Computed values

formula & space group & theory & result \\
\hline
Ge2VSe4 & R-3m & r²SCAN+rVV10 & Bader volume averaged over Ge sites 17.3 Å³; Bader volume averaged over V sites 10.6 Å³; Bader volume averaged over Se sites 27.2 Å³ \\
Tm4RhIn & F-43m & r2SCAN & Bader volume averaged over Tm sites 21.1 Å³; Bader volume averaged over Rh sites 31.8 Å³; Bader volume averaged over In sites 33.8 Å³ \\
Sr$_2$Ru$_2$GeN & Immm & r2SCAN & Bader volume averaged over Sr sites 19.5 Å³; Bader volume averaged over Ru sites 25.2 Å³; Bader volume averaged over Ge sites 23.4 Å³; Bader volume averaged over N sites 13.3 Å³ \\
elpasolite K$_2$NaYF$_6$ & - & r2SCAN & Bader volume averaged over K sites 21.2 Å³; Bader volume averaged over Na sites 7.3 Å³; Bader volume averaged over Y sites 11.9 Å³; Bader volume averaged over F sites 17.4 Å³ \\
Co$_7$NiSi$_{16}$ & Fm$\bar{3}$m & r2SCAN & Bader volume averaged over Co sites 13.3 Å³; Bader volume averaged over Ni sites 13.6 Å³; Bader volume averaged over Si sites 12.2 Å³ \\
Ga$_2$CrVO$_6$ & R3 & r²SCAN+U & Bader volume averaged over Ga sites 7.2 Å³; Bader volume averaged over Cr sites 7.7 Å³; Bader volume averaged over V sites 7.8 Å³; Bader volume averaged over O sites 11.4 Å³ \\
Y$_2$BiAs & P6$_3$/mmc & r²SCAN+rVV10 & Bader volume averaged over Y sites 16.5 Å³; Bader volume averaged over Bi sites 42.9 Å³; Bader volume averaged over As sites 35.5 Å³ \\
CaY2Ag3In3 & Amm2 & r2SCAN & Bader volume averaged over Ca sites 14.2 Å³; Bader volume averaged over Y sites 17.1 Å³; Bader volume averaged over Ag sites 26.7 Å³; Bader volume averaged over In sites 27.3 Å³ \\